{"formula": "Pb4SnS5", "sg": "Immm", "case": "+6.75% shear strain between [100] and [001]", "xc": "DFT-LDA", "energy relative to the unstrained structure [meV/atom]": 25.97, "stress in shear [GPa]": 5.014}
{"formula": "SrHfO2", "sg": "R3m", "xc": "GGA-PBEsol", "remark": "doubtful", "mh* (harmonic average over directions) [m₀]": 1.485}
{"formula": "wurtzite SiC", "case": "started as wurtzite", "xc": "HSE", "calculated band gap [eV]": 3.23, "lab value": "band gap = 3.3 eV (2H, indirect)"}
{"formula": "Pd2GeSi", "sg": "P21", "xc": "PET-OMat-S (machine-learned potential)", "remark": "without LO-TO splitting", "highest phonon wavenumber at q = 0 (without LO–TO splitting) [cm⁻¹]": 324}